First-principles data

With r²SCAN+SOC, we obtain for electrons as charge carriers in Ti$_3$Sn$_2$O$_{10}$ in Cmm2 a thermopower at 600 K for a doping level of 1e+18 cm⁻³ of -615 uV/K, a thermopower at 600 K for a doping level of 1e+19 cm⁻³ of -418 uV/K, a thermopower at 600 K for a doping level of 1e+20 cm⁻³ of -228 uV/K and a thermopower at 600 K for a doping level of 1e+21 cm⁻³ of -92 uV/K. Calculations on electrons in Cu2Al2Te3S in C2 with r²SCAN+SOC yield a thermopower at 600 K for a doping level of 1e+18 cm⁻³ of -426 uV/K, a thermopower at 600 K for a doping level of 1e+19 cm⁻³ of -240 uV/K, a thermopower at 600 K for a doping level of 1e+20 cm⁻³ of -132 uV/K and a thermopower at 600 K for a doping level of 1e+21 cm⁻³ of -77 uV/K. Calculations on electrons in CsAlH4 in Pnma with r²SCAN+SOC yield a thermopower at 600 K for a doping level of 1e+18 cm⁻³ of -727 uV/K, a thermopower at 600 K for a doping level of 1e+19 cm⁻³ of -529 uV/K, a thermopower at 600 K for a doping level of 1e+20 cm⁻³ of -332 uV/K and a thermopower at 600 K for a doping level of 1e+21 cm⁻³ of -140 uV/K. With r²SCAN+SOC, we obtain for electrons as charge carriers in Li$_2$O in P4$_2$/mnm a thermopower at 600 K for a doping level of 1e+18 cm⁻³ of -580 uV/K, a thermopower at 600 K for a doping level of 1e+19 cm⁻³ of -383 uV/K, a thermopower at 600 K for a doping level of 1e+20 cm⁻³ of -195 uV/K and a thermopower at 600 K for a doping level of 1e+21 cm⁻³ of -60 uV/K. With r²SCAN+SOC, we obtain for valence-band holes in TeO$_3$ in Pnma a thermopower at 600 K for a doping level of 1e+18 cm⁻³ of 810 uV/K, a thermopower at 600 K for a doping level of 1e+19 cm⁻³ of 611 uV/K, a thermopower at 600 K for a doping level of 1e+20 cm⁻³ of 414 uV/K and a thermopower at 600 K for a doping level of 1e+21 cm⁻³ of 222 uV/K. Calculations on electrons as charge carriers in BaNb$_2$O$_6$ in Pmma with HSE06+SOC yield a thermopower at 600 K for a doping level of 1e+18 cm⁻³ of -626 uV/K, a thermopower at 600 K for a doping level of 1e+19 cm⁻³ of -428 uV/K, a thermopower at 600 K for a doping level of 1e+20 cm⁻³ of -231 uV/K and a thermopower at 600 K for a doping level of 1e+21 cm⁻³ of -66 uV/K. With HSE06+SOC, we obtain for valence-band holes in AgPN$_2$ in I$\bar{4}$2d a thermopower at 600 K for a doping level of 1e+18 cm⁻³ of 750 uV/K, a thermopower at 600 K for a doping level of 1e+19 cm⁻³ of 552 uV/K, a thermopower at 600 K for a doping level of 1e+20 cm⁻³ of 358 uV/K and a thermopower at 600 K for a doping level of 1e+21 cm⁻³ of 190 uV/K. With HSE06+SOC, we obtain for electrons as charge carriers in Cu$_2$HgO$_4$ in I4$_1$/a a thermopower at 600 K for a doping level of 1e+18 cm⁻³ of -663 uV/K, a thermopower at 600 K for a doping level of 1e+19 cm⁻³ of -464 uV/K, a thermopower at 600 K for a doping level of 1e+20 cm⁻³ of -268 uV/K and a thermopower at 600 K for a doping level of 1e+21 cm⁻³ of -91 uV/K.